RhSbS in Pmn2₁, lattice fixed to that of RhAsS
functional: GGA-PBEsol
bulk modulus B0: 244 GPa

Ta₂VScO₈ in P2
functional: LDA
electronic DOS in a window of about ±0.4 eV centered on the Fermi energy: 0.313 states/eV per atom
near-EF spin polarization: 99.94 %
largest on-site spin moment: 1.701 μB

Ni₄PdCo₃ in Cm
functional: optPBE-vdW
net magnetic moment μ: 0.98 μB/atom

Sn₄CuCo₃ in P3m1
functional: r²SCAN+rVV10
cell volume per atom: 19.4 Å^3/atom

In₂Ni₂Co₂CdMg in P4̄m2
functional: GGA-PBEsol
cell volume per atom: 14.3 Å^3/atom

Mn2Pt5Co in P3m1, +1.5% biaxial strain in the (0001) plane
functional: GGA-PBEsol
cell volume per atom: 14.4 Å^3/atom

AgCu₂ in C2/m
functional: PET-OMat-S (machine-learned potential)
formation energy from the elements: 0.07 eV atom⁻¹

Pt₇Co₂ in P3̄1m
functional: MS-PBEl
net magnetic moment μ: 0.63 μB/atom

Ni₂PdPt₂Fe₅ in P4/mmm, (100) in-plane biaxial strain of -2.4%
functional: r²SCAN
electronic DOS in a window of about ±0.2 eV centered on the Fermi energy: 0.622 states/eV per atom
near-EF spin polarization: -57.04 %
largest on-site spin moment: 3.084 μB

Ce2IrGe in P21/m
functional: SevenNet-0 (machine-learned potential)
formation energy from the elements: -0.80 eV atom⁻¹

CBrAs in R3m
functional: MS-B86bl
hole conductivity effective mass (directional harmonic mean): 1.510 m_e

RhCo in R-3m
functional: WC
remark: doubtful: it includes the strain energy of another functional's geometry
structural energy difference relative to the C2/m form: 13.77 meV/atom

AlNiTi₆ in Pm3̄, (001) in-plane biaxial strain of +1%, no out-of-plane cell relaxation
functional: r²SCAN
electronic DOS in a window of about ±0.2 eV centered on the Fermi energy: 1.266 states/eV per atom
strain-induced change in total energy: 2.689 meV/atom
half-trace of the in-plane stress tensor (compression negative): 2.762 GPa

ZnCu₂Pd₆ in Fmmm
functional: PET-OMat-S (machine-learned potential)
G_Hill: 47.65 GPa
VRH-averaged elastic modulus E: 129.5 GPa
Hill-averaged Poisson ratio: 0.359
polycrystalline longitudinal sound velocity: 4.503 km s⁻¹
polycrystalline transverse sound velocity: 2.113 km s⁻¹
Debye temperature from elastic constants: 291.3 K

AlNiCoNb in P4/nmm
functional: r²SCAN
remark: doubtful
cell volume per atom: 13.2 Å^3/atom

monoclinic WO₃ in P2₁/c, (010) in-plane biaxial strain of +1.5%
functional: GGA-PBEsol
remark: doubtful
hole conductivity effective mass (directional harmonic mean): 1.619 m_e

PdCs₂H₆ in Fm3̄m
functional: PET-MAD-S 1.6 (machine-learned potential)
formation energy from the elements: -0.25 eV atom⁻¹

L12 Ir₃Sc
functional: HISS
cell volume per atom: 14.8 Å^3/atom

GaZnTi₆ in Pm3̄, (001) in-plane biaxial strain of +4.5%, no out-of-plane cell relaxation
functional: PET-OMat-S (machine-learned potential)
strain-induced change in total energy: 51.16 meV/atom
half-trace of the in-plane stress tensor (compression negative): 9.957 GPa

ZnMg₄SeTe₄ in Cm, (001) in-plane biaxial strain of +2.25%, no out-of-plane cell relaxation
functional: GGA-PBEsol
computed smallest valence-to-conduction band gap at the same k-point: 1.777 eV

HgAg₂SiSe₂Te₂ in Pm
functional: PET-MAD-S 1.6 (machine-learned potential)
polycrystalline transverse sound velocity: 1.448 km s⁻¹
Debye temperature from elastic constants: 158.8 K

Au₂RbAs in Cmcm
functional: HSE06
computed bandgap: 1.52 eV

Rb₃K₃H₄F₂ in C2
functional: PBEsol+D3(BJ)
average electron effective mass: 0.62 m_e

Au2CuSn4 in R-3m
functional: r²SCAN+rVV10
cell volume per atom: 22.3 Å^3/atom

Ti₇C₂N₅ in C2/m, 8 GPa
functional: TPSS
computed bandgap: 0.00 eV

Sc2InAlN4 in Cm
functional: GGA-PBEsol
lattice parameter a: 10.40 angstrom
b: 3.134 angstrom
unit-cell parameter c: 5.402 angstrom
crystallographic density Dx: 5.502 g/cm³
average distance from each atom to its closest neighbor: 2.155 angstrom
lattice angle β of the conventional cell: 99.47 degrees

TiIn₂F₆ in P3̄m1, +0.8% strain applied along the [11̄00] axis
functional: N12-SX
computed smallest valence-to-conduction band gap at the same k-point: 3.869 eV

Ga₂ZnCu₂S₅ in Cm, (010) in-plane biaxial strain of +2.4%, no out-of-plane cell relaxation
functional: SevenNet-l3i5 (machine-learned potential)
strain-induced change in total energy: 10.82 meV/atom
half-trace of the in-plane stress tensor (compression negative): 3.553 GPa

Pd4Ag5 in Immm, -3% biaxial strain in the (100) plane
functional: PET-MAD-S 1.6 (machine-learned potential)
cell volume per atom: 15.9 Å^3/atom

Ag₃O₂ in R3̄m
functional: GGA-PBEsol
bulk modulus B0: 45 GPa

y-Y₂Si₂O₇, sheared by +2.25% between the [001] and [010] axes
functional: r²SCAN
strain-induced change in total energy: 1.677 meV/atom
shearing stress: 1.860 GPa

AuZnPd₂Pt₄Mg₈ in P2/m
functional: GGA-PBEsol
computed bandgap: 0.00 eV